clean (010)-oriented NiSi surface (Pnma convention, b shorter than a and c), surface Ni atom (bonded to 3 Si, and to N of the adsorbate; level with the adsorbate-free surface's top heavy atom) beside reacted NO (split into N (on Ni and Si) and O (on Si)), coverage = 0.89/nm2; r2SCAN+rVV10 (remark: the thin slab distorts; the surface is metastable, as it has a lower form; other products may be lower); shortest Ni-Si bond distance: 2.24 Å; distance from Ni to its farthest bonded Si neighbor: 2.30 Å; interatomic distance of the Ni-N bond (substrate to adsorbate): 1.98 Å